Relaxed structures from a DFT study of N on B's site next to O on N's site in BN (P63/mmc); at the measured lattice

They can include metastable forms, forms that only their symmetry keeps from distorting, and reference structures, such as a clean host or a free molecule. Many lattices were held, and may come from another functional. Learned potentials proposed many of the starting structures, and made any amorphous part.

A supercell with the defect (47 B, 48 N and 1 O atoms, charge -1), relaxed in r2SCAN:
96
Lattice="7.512 0 6.661 -7.512 0 6.661 0 -8.6741 -6.661" pbc="T T T"
N 1.233 -7.95 -4.979
B -0.006 -7.229 -4.995
B -3.748 -7.946 -1.665
B -1.242 -7.939 -1.656
B 1.262 -7.939 -1.663
B 3.764 -7.939 -1.66
N 0.011 -7.214 -1.655
N 2.514 -7.215 -1.666
B 0.014 -5.765 -1.657
B 2.514 -5.766 -1.694
N 1.265 -5.042 -1.696
B -1.237 -3.599 -1.651
N 0.011 -2.878 -1.719
N -2.494 -7.218 -1.642
B -2.494 -5.771 -1.622
N -1.241 -5.047 -1.639
N 2.234 -2.755 0.779
N 1.203 -3.542 1.465
N 2.417 -1.463 1.456
N -0.054 -1.425 1.537
N 6.245 -7.941 1.641
B -0.042 -2.871 1.569
N -2.537 -1.43 1.644
B -1.282 -0.711 1.611
B 1.212 -0.721 1.563
N -3.784 -7.995 1.682
N -1.269 -7.956 1.686
N 1.246 -7.914 1.666
N 3.741 -7.923 1.67
B -2.535 -7.253 1.693
B -5.017 -7.247 1.676
B -0.014 -7.198 1.686
B 2.502 -7.167 1.688
B 5.004 -7.219 1.663
N -5.01 -5.791 1.665
N -2.519 -5.796 1.692
N 5.031 -5.784 1.713
N 0.003 -5.746 1.691
N 2.532 -5.71 1.742
B -3.762 -5.063 1.67
B -1.264 -5.054 1.688
B 6.283 -5.065 1.701
B 1.273 -4.963 1.65
N -3.772 -3.611 1.651
N -1.287 -3.607 1.687
B -2.528 -2.881 1.664
B 3.812 -5.034 1.9
O 3.957 -3.718 2.275
N -4.993 -2.881 4.712
N -3.746 -5.046 4.94
B -6.238 -3.59 4.904
B -3.756 -3.596 4.875
N -2.494 -2.879 4.933
B -5.001 -1.448 4.882
N -3.748 -0.715 4.947
B -1.243 -7.94 4.997
B 1.262 -7.946 4.977
N -2.495 -7.215 5.002
N 0.01 -7.217 4.998
N 2.514 -7.219 5.003
B -2.498 -5.768 4.98
B 0.009 -5.771 5.002
B 2.513 -5.772 5.029
N -1.242 -5.048 4.99
N 1.262 -5.049 5.024
B -1.246 -3.6 4.973
B 1.263 -3.602 5.012
B 3.765 -3.601 5.038
N 0.01 -2.879 4.994
N 2.514 -2.879 5.043
N 5.02 -2.878 5.045
B -2.497 -1.436 4.955
B 0.01 -1.434 4.991
B 2.513 -1.436 5.011
B 5.017 -1.434 5.018
N -1.242 -0.71 4.985
N 1.262 -0.711 5
N 3.766 -0.71 5.019
N 3.766 -5.05 5.056
N 0.011 -5.785 8.324
B 1.26 -5.061 8.312
N 1.255 -3.611 8.289
B 0.01 -2.885 8.315
B 2.497 -2.879 8.304
N -0.013 -1.436 8.326
N 2.484 -1.427 8.299
B -3.827 -0.808 8.303
B 1.237 -0.694 8.315
B 3.732 -0.699 8.312
N -1.223 -3.623 8.369
N -2.538 -1.501 8.398
B -1.288 -0.741 8.352
B -2.481 -2.944 8.559
B 0.012 -1.435 11.618
N 1.262 -0.712 11.583
N -1.242 -0.71 11.653

A supercell with the defect (47 B, 48 N and 1 O atoms, charge -1), relaxed in HSE06:
96
Lattice="7.512 0 6.661 -7.512 0 6.661 0 -8.6741 -6.661" pbc="T T T"
N 1.232 -7.947 -4.977
B -0.007 -7.227 -4.995
B -3.748 -7.947 -1.666
B -1.242 -7.941 -1.657
B 1.262 -7.94 -1.664
B 3.764 -7.941 -1.663
N 0.011 -7.216 -1.656
N 2.514 -7.216 -1.667
B 0.014 -5.767 -1.658
B 2.514 -5.768 -1.691
N 1.265 -5.044 -1.692
B -1.237 -3.6 -1.654
N 0.011 -2.88 -1.713
N -2.494 -7.219 -1.645
B -2.494 -5.772 -1.629
N -1.241 -5.049 -1.643
N 2.224 -2.748 0.804
N 1.202 -3.535 1.473
N 2.411 -1.465 1.464
N -0.056 -1.423 1.55
N 6.245 -7.941 1.642
B 1.272 -4.957 1.649
B -0.045 -2.869 1.577
N -2.539 -1.429 1.646
B -1.284 -0.71 1.616
B 1.21 -0.718 1.572
N -3.785 -7.995 1.681
N -1.269 -7.954 1.684
N 1.246 -7.912 1.666
N 3.74 -7.921 1.669
B -2.536 -7.253 1.69
B -5.018 -7.246 1.676
B -0.014 -7.195 1.684
B 2.501 -7.165 1.686
B 5.005 -7.219 1.662
N -5.009 -5.79 1.665
N -2.52 -5.796 1.689
N 5.034 -5.786 1.708
N 0.003 -5.743 1.689
N 2.532 -5.708 1.737
B -3.762 -5.062 1.67
B -1.265 -5.053 1.686
B 6.285 -5.064 1.698
N -3.773 -3.61 1.654
N -1.29 -3.606 1.687
B -2.529 -2.88 1.666
B 3.816 -5.035 1.889
O 3.966 -3.721 2.254
N -4.992 -2.883 4.731
N -3.746 -5.048 4.945
B -6.237 -3.592 4.915
B -3.755 -3.598 4.884
N -2.494 -2.881 4.939
B -5.001 -1.45 4.895
B -1.243 -7.941 4.995
B 1.262 -7.947 4.977
N -2.495 -7.217 4.999
N 0.01 -7.219 4.996
N 2.514 -7.22 5
B -2.498 -5.769 4.98
B 0.01 -5.772 4.999
B 2.513 -5.774 5.022
N 3.766 -5.051 5.045
N -1.242 -5.049 4.989
N 1.262 -5.05 5.017
B -1.245 -3.602 4.974
B 1.263 -3.603 5.006
B 3.765 -3.602 5.027
N 0.01 -2.88 4.994
N 2.514 -2.881 5.034
N 5.021 -2.879 5.035
B -2.497 -1.437 4.96
B 0.01 -1.435 4.991
B 2.513 -1.438 5.006
B 5.017 -1.435 5.013
N -3.747 -0.716 4.953
N -1.242 -0.712 4.987
N 1.262 -0.712 4.999
N 3.766 -0.712 5.013
N 0.012 -5.784 8.324
B 1.261 -5.059 8.314
N 1.257 -3.61 8.293
B 0.013 -2.883 8.316
B 2.497 -2.878 8.308
N -0.013 -1.434 8.326
N 2.483 -1.425 8.303
B -3.831 -0.809 8.303
B -1.289 -0.739 8.35
B 1.236 -0.691 8.317
B 3.731 -0.697 8.314
N -1.218 -3.622 8.365
N -2.538 -1.5 8.393
B -2.476 -2.944 8.549
B 0.012 -1.437 11.623
N 1.263 -0.713 11.591
N -1.242 -0.711 11.653

A supercell with the defect (47 B, 48 N and 1 O atoms, charge -1), relaxed in PBEsol:
96
Lattice="7.512 0 6.661 -7.512 0 6.661 0 -8.6741 -6.661" pbc="T T T"
N 0.715 -8.375 -5.074
B -0.527 -7.648 -5.018
B -3.223 -7.528 -1.682
B -0.718 -7.524 -1.7
B 1.783 -7.524 -1.683
B 4.281 -7.521 -1.673
N -1.97 -6.804 -1.678
N 0.533 -6.804 -1.679
N 3.033 -6.801 -1.65
B -1.966 -5.353 -1.64
B 0.543 -5.349 -1.576
N -0.722 -4.634 -1.615
B -0.711 -3.177 -1.609
N 1.775 -4.649 -1.422
N 1.776 -3.195 0.609
N 0.688 -3.953 1.189
N 1.898 -1.876 1.192
B -0.562 -3.279 1.386
N -0.576 -1.837 1.413
B 0.686 -1.134 1.383
B 0.763 -5.383 1.477
N -4.305 -8.419 1.567
N -1.786 -8.367 1.621
N 5.724 -8.357 1.629
N 0.726 -8.328 1.644
B -5.538 -7.665 1.596
B -3.052 -7.669 1.614
B -0.529 -7.61 1.618
N -3.035 -6.212 1.638
N -0.507 -6.151 1.569
B -1.78 -5.467 1.595
N -1.794 -4.019 1.595
N -3.057 -1.845 1.643
B -1.806 -1.124 1.567
N 3.217 -8.336 1.685
B 1.979 -7.582 1.667
B 4.482 -7.634 1.68
N -5.528 -6.211 1.656
N 4.508 -6.198 1.746
N 7.003 -6.204 1.695
N 2.007 -6.118 1.671
B -4.28 -5.479 1.667
B 5.763 -5.481 1.748
N -4.287 -4.027 1.697
B -3.042 -3.295 1.655
B 3.286 -5.444 1.865
B 4.506 -3.353 1.866
O 3.395 -4.107 2.187
N 0.53 -2.467 4.947
B 0.531 -1.021 4.94
N -0.718 -0.298 4.941
N 1.784 -0.299 4.946
B -0.726 -7.525 4.97
B 1.781 -7.534 4.99
N -1.976 -6.799 5.001
N 0.53 -6.802 4.98
N 3.036 -6.802 4.988
B 0.528 -5.358 4.988
B 3.036 -5.357 5.009
N -0.724 -4.634 5.006
N 1.782 -4.635 4.995
N 4.288 -4.635 5.041
B -0.727 -3.187 4.983
B 1.782 -3.19 4.966
B 4.286 -3.189 4.996
N -1.974 -2.465 5.009
N 3.034 -2.466 4.977
N 5.534 -2.464 4.968
B -1.975 -1.021 4.976
B 3.034 -1.021 4.957
B 5.536 -1.019 4.959
N -5.731 -0.295 5.027
N -3.222 -0.297 4.983
N 4.284 -0.294 4.961
B -1.985 -5.35 5.053
B -4.498 -5.348 5.142
B -3.243 -3.174 5.145
B -4.479 -1.034 5.082
N -3.229 -4.631 5.157
N -6.998 -2.455 5.15
N -4.468 -2.45 5.245
B -5.749 -3.179 5.666
B -4.334 -1.222 8.133
B 0.741 -5.478 8.349
N -3.063 -1.913 8.325
N -0.535 -1.85 8.348
B -1.806 -1.152 8.316
B 0.716 -1.109 8.34
B 3.21 -1.113 8.342
N -1.744 -4.037 8.417
N 0.737 -4.028 8.358
B -0.508 -3.299 8.369
B 1.979 -3.295 8.368
N 1.963 -1.843 8.356
N -0.726 -0.294 11.613
B 0.525 -1.035 11.698

A supercell with the defect (47 B, 48 N and 1 O atoms, charge -1), relaxed in RPBE:
96
Lattice="7.512 0 6.661 -7.512 0 6.661 0 -8.6741 -6.661" pbc="T T T"
N 1.224 -7.961 -4.974
B -0.016 -7.238 -4.994
B -3.737 -7.937 -1.663
B 1.272 -7.931 -1.661
B 3.775 -7.932 -1.657
N 2.524 -7.207 -1.661
B 2.524 -5.758 -1.687
N 1.275 -5.033 -1.688
N 0.021 -2.871 -1.722
B -1.231 -7.931 -1.65
N -2.484 -7.211 -1.629
N 0.022 -7.206 -1.647
B -2.483 -5.764 -1.601
B 0.025 -5.757 -1.645
N -1.23 -5.04 -1.62
B -1.226 -3.591 -1.639
N 2.246 -2.783 0.775
N 1.199 -3.548 1.445
N 2.407 -1.479 1.421
N -0.064 -1.433 1.53
N 6.234 -7.947 1.639
B 1.261 -4.971 1.649
B -0.05 -2.878 1.567
N -2.548 -1.437 1.646
B -1.293 -0.717 1.61
B 1.203 -0.732 1.552
N -3.795 -8.006 1.677
N -1.28 -7.964 1.681
N 1.236 -7.92 1.657
N 3.729 -7.929 1.667
B -5.028 -7.256 1.677
B -2.547 -7.262 1.692
B -0.026 -7.205 1.682
B 2.491 -7.172 1.685
B 4.992 -7.224 1.66
N -5.02 -5.8 1.667
N -2.53 -5.805 1.699
N -0.007 -5.753 1.694
N 5.018 -5.788 1.711
N 2.521 -5.715 1.747
B -3.772 -5.07 1.673
B -1.274 -5.063 1.697
B 6.272 -5.072 1.696
N -3.782 -3.619 1.652
N -1.294 -3.615 1.7
B -2.536 -2.888 1.671
B 3.799 -5.038 1.913
O 3.936 -3.717 2.309
N -4.981 -2.873 4.695
N -3.736 -5.038 4.948
B -6.226 -3.581 4.905
B -3.745 -3.588 4.871
N -2.483 -2.871 4.931
B -4.989 -1.439 4.863
B -2.486 -1.428 4.949
N -3.737 -0.706 4.936
B -1.233 -7.932 4.997
B 1.272 -7.938 4.972
N -2.485 -7.208 5.008
N 0.021 -7.21 4.998
N 2.524 -7.211 5.007
B -2.488 -5.76 4.987
B 0.02 -5.763 5.005
B 2.524 -5.765 5.041
N -1.232 -5.04 4.995
N 1.273 -5.041 5.027
B -1.235 -3.593 4.973
B 1.273 -3.594 5.013
N 0.021 -2.872 4.988
N 2.524 -2.872 5.046
B 0.02 -1.426 4.985
B 2.524 -1.429 5.009
B 5.028 -1.426 5.022
N -1.231 -0.702 4.983
N 1.272 -0.703 4.993
N 3.776 -0.703 5.019
N 3.777 -5.043 5.082
B 3.776 -3.594 5.055
N 5.031 -2.87 5.062
N 0 -5.793 8.322
B 1.249 -5.068 8.308
N 1.244 -3.618 8.278
B -0.002 -2.891 8.302
B 2.486 -2.886 8.297
N -0.025 -1.442 8.313
N 2.473 -1.434 8.289
B -3.839 -0.817 8.292
B -1.301 -0.749 8.344
B 1.225 -0.699 8.303
B 3.721 -0.705 8.308
N -1.237 -3.63 8.359
N -2.551 -1.509 8.395
B -2.495 -2.951 8.566
B 0.022 -1.428 11.609
N -1.232 -0.703 11.65
N 1.273 -0.705 11.568
